{"formula": "H-transfer step from adsorbed CH3NHC to the W(110) surface, CH3NHC* → CH3NC* + H*", "xc": "harmonic transition-state theory on optB88-vdW//rev-vdW-DF2", "remark": "the same calculation in rev-vdW-DF2 missed its lab check on barriers", "lg(k_fwd/s⁻¹) at 200 °C": 3.5, "lg(k_fwd/s⁻¹) at 300 °C": 5.3, "lg(k_fwd/s⁻¹) at 400 °C": 6.6, "log10 of the reverse reaction rate per site in s⁻¹ at unit coverages and 300 °C": -1.2}